Computed values

Task: estimate the r2SCAN+rVV10 result for hexagonal MoTeSe in P-6m2.
Answer: electron density-of-states effective mass 2.0 m_e, effective density of states in the conduction band at 300 K 7e+19 cm^-3, spacing of the two lowest CBs 0.87 eV, effective mass (holes) 1.4 m_e, effective hole mass for density of states calculations 2.4 m_e and effective density of states in the valence band at 300 K 9.3e+19 cm^-3

Q: What does r²SCAN give for SrCaTc2O8 in I-4?
A: The electron density-of-states effective mass is 2.6 m_e, the effective density of states in the conduction band at 300 K is 1.1e+20 cm^-3, the separation between the lowest conduction band and the next one of the same spin is 0.38 eV, the spin splitting between the conduction band edges is 0.07 eV, the effective mass (holes) is 7.4 m_e and the effective hole mass for density of states calculations is 9.8 m_e.

Q: What does r²SCAN give for NaBaGaS3 in Pnma?
A: The electron density-of-states effective mass is 0.67 m_e, the effective density of states in the conduction band at 300 K is 1.4e+19 cm^-3, the spacing of the two lowest CBs is 0.01 eV, the effective mass (holes) is 0.83 m_e, the effective hole mass for density of states calculations is 2.4 m_e and the effective density of states in the valence band at 300 K is 9.5e+19 cm^-3.

Task: estimate the r²SCAN result for K3Ba2NpO6 in C2/m.
Answer: electron density-of-states effective mass 7.9 m_e, effective density of states in the conduction band at 300 K 5.6e+20 cm^-3, separation between the lowest conduction band and the next one of the same spin 0.00 eV, spin splitting between the conduction band edges 0.48 eV, effective mass (holes) 25 m_e and effective hole mass for density of states calculations 11 m_e

Task: estimate the r²SCAN result for KAgF4 in I4/mcm.
Answer: electron density-of-states effective mass 10 m_e, effective density of states in the conduction band at 300 K 7.9e+20 cm^-3, spacing of the two lowest CBs 0.01 eV, effective mass (holes) 4.9 m_e, effective hole mass for density of states calculations 5.0 m_e and effective density of states in the valence band at 300 K 2.8e+20 cm^-3

Task: estimate the r2SCAN+rVV10 result for hexagonal PrLaH$_{2}$Cl$_{4}$ in P-6m2.
Answer: electron density-of-states effective mass 6.6 m_e, effective density of states in the conduction band at 300 K 4.3e+20 cm^-3, spacing of the two lowest CBs 0.11 eV, effective mass (holes) 5.7 m_e, effective hole mass for density of states calculations 5.8 m_e and effective density of states in the valence band at 300 K 3.5e+20 cm^-3

Q: What does r²SCAN give for monoclinic IrCd$_{2}$K$_{2}$O$_{6}$ in C2/m?
A: The electron density-of-states effective mass is 3.6 m_e, the effective density of states in the conduction band at 300 K is 1.7e+20 cm^-3, the separation between the lowest conduction band and the next one of the same spin is 0.26 eV, the effective mass (holes) is 2.9 m_e, the effective hole mass for density of states calculations is 6.5 m_e and the effective density of states in the valence band at 300 K is 4.1e+20 cm^-3.

Task: estimate the r²SCAN result for trigonal PuTmBaO$_{6}$ in P-31c.
Answer: electron density-of-states effective mass 14 m_e, effective density of states in the conduction band at 300 K 1.2e+21 cm^-3, separation between the lowest conduction band and the next one of the same spin 0.00 eV, spin splitting between the conduction band edges 0.16 eV, effective mass (holes) 3.9 m_e and effective hole mass for density of states calculations 2.5 m_e